First-principles data

According to DFT-PBE, Lu4Sb2O (space group I4/mmm) has a density of states N(E) averaged over approximately EF ± 0.2 eV of 0.502 states/eV per atom.
According to DFT-PBEsol, SnHfSi2O8 (space group Cmmm) has a volume per atom of 10.0 A^3/atom.
Measurements on CrSb (NiAs type (B8), P63/mmc) find a = 4.12, c = 5.48 Å. Measurements on CrSb (P63/mmc) find a density of 7.11 g/cm³. According to DFT-PBEsol, NiAs-type chromium antimonide (no spin) has a unit-cell edge length a of 4.138 Å, a lattice parameter c of 4.848 Å, a D_calc of 8.026 g cm⁻³ and a ⟨dNN⟩ of 2.552 Å.
At the DFT-PBE level, CoY2SiGe (space group C2/m) shows a unit-cell edge length a of 10.53 Å, a length of lattice vector b of 4.126 Å, a lattice parameter c of 10.18 Å and a conventional unit-cell parameter β of 119.0 degrees.